La2Zn4GaAl3 (C222) by hybrid DFT (HSE06) -> density of states within about 0.4 eV of the Fermi level 0.249 states/eV per atom
Mo2CoNi (I4/mmm), (100) surface, 5.5 Å film by DFT (r2SCAN) -> surface energy 2.99 J/m²
Zr-Zn-In compound Zr<sub>4</sub>ZnIn (#12), (110) slab, slab thickness = 3.6 Å by DFT-PBEsol (remark: doubtful) -> density of states within about 0.2 eV of the Fermi level 1.008 states/eV per atom
Nb5Al3, (101) film, about 11 Å thick, with Zr for the outermost Nb by hybrid DFT (HSE06) -> work function 3.80 eV
magnesium yttrium scandium selenide (MgYSc<sub>4</sub>Se<sub>8</sub>) (#160), Cl<sub>Se</sub> (next to 1 Mg and 3 Sc), on 1 of 16 sublattice sites by hybrid DFT (HSE06) -> substitution energy 0.59 eV
MgO (magnesia) by DD-PBE0 -> calculated widest gap near the Fermi level 7.998 eV, calculated gap between filled and empty levels 7.998 eV [experiment: band gap 8.0 eV (NaCl type)]
InGa<sub>5</sub>N<sub>5</sub>As (#8) by hybrid DFT (HSE06) -> density of states within about 0.4 eV of the Fermi level 0.035 states/eV per atom
La-Ti-Ga compound LaTi<sub>2</sub>Ga<sub>4</sub> (#139) by DFT-PBEsol -> density of states within about 0.2 eV of the Fermi level 0.869 states/eV per atom
TiSn<sub>3</sub>S<sub>2</sub>Se<sub>6</sub> (#8), ultrathin sheet, 1 layer thick by MS-B86bl -> electron affinity 5.61 eV
WSTe, Bi substituting for Te in a sheet, 1 in 12 by DFT (r2SCAN) -> lattice constant a 3.351 Å, lattice constant b 5.810 Å, height between the outermost atoms 3.981 Å, mean distance from the doped site to its 3 nearest neighbours 2.892 Å, change in area per atom -0.323 %
TiSn<sub>3</sub>S<sub>4</sub>Te<sub>4</sub> (#5), tin-site vanadium (next to 2 S and 4 Te), on 1 of 6 sublattice sites by DFT (r2SCAN) -> density of states within about 0.4 eV of the Fermi level 0.381 states/eV per atom
CsCaI<sub>3</sub> (cesium calcium iodide) (#167), (10-10) slab, slab thickness = 10.0 Å by PBEsol+D3 (remark: doubtful: it includes the strain energy of another functional's geometry) -> surface energy 0.35 J/m²
CdZn<sub>3</sub>Se<sub>2</sub>Te<sub>2</sub> (#38), Se<sub>Te</sub>[0] (next to 2 Cd and 2 Zn), 32 atoms per supercell by DFT (r2SCAN) -> mean outward shift of the defect site's first shell of neighbours -0.132 Å, largest shift of a host atom 0.152 Å
HBiSe<sub>2</sub>O<sub>6</sub> (#9) by r²SCAN+D3(BJ) -> hole mass (harmonic mean over directions) 3.655 m_e
niobium gallium carbide MAX phase, Ge<sub>Ga</sub>, on 1 of 8 sublattice sites by HSE12 -> density of states within about 0.4 eV of the Fermi level 0.290 states/eV per atom
iridium nickel selenide (IrNiSe<sub>4</sub>) (#12) by HSE06+D3(BJ) -> density of states within about 0.4 eV of the Fermi level 0.255 states/eV per atom